DFT results

Formula & Symmetry & Case & Theory & Remark & Result \\
\hline
WCoGe & P3$_1$12 & - & DFT-PBE & - & DOS within ~0.2 eV of E$_F$ 0.807 states/eV per atom \\
Ni$_3$Sn$_2$Sb$_2$ & C2/m & uniaxial [001] strain of +1.5% & DFT-PBE & - & DOS within ~0.2 eV of E$_F$ 0.401 states/eV per atom \\
Mo2ReS5Se & - & sheet, +0.8% biaxial strain in its plane & DFT (LDA) & doubtful & DOS within ~0.2 eV of E$_F$ 0.389 states/eV per atom \\
Ni$_2$WSn & Fm$\bar{3}$m & constrained to the Ni$_2$MnSn lattice & revPBE & - & DOS within ~0.2 eV of E$_F$ 1.040 states/eV per atom; average electron speed at the Fermi level 2.911 10⁵ m/s; maximum site-projected spin moment 0.000 μB \\
ordered Sn$_{0.125}$Si$_{0.375}$Ge$_{0.5}$ & P3m1 & -0.5% (11$\bar{2}$0) biaxial strain & DFT-PBEsol & - & DOS within ~0.2 eV of E$_F$ 0.046 states/eV per atom; total energy per atom referenced to zero strain 0.632 meV per atom; mean in-plane normal stress in the tension-positive convention -0.788 GPa \\
SnSeTe & - & sheet & DFT (LDA) & - & DOS within ~0.2 eV of E$_F$ 0.387 states/eV per atom \\
B31 NiSi & - & - & DFT-PBE & - & DOS within ~0.2 eV of E$_F$ 0.259 states/eV per atom \\
ordered Hf$_{0.5}$Ti$_{0.5}$Ge & Pmma & - & LDA (VWN) & - & DOS within ~0.2 eV of E$_F$ 0.488 states/eV per atom \\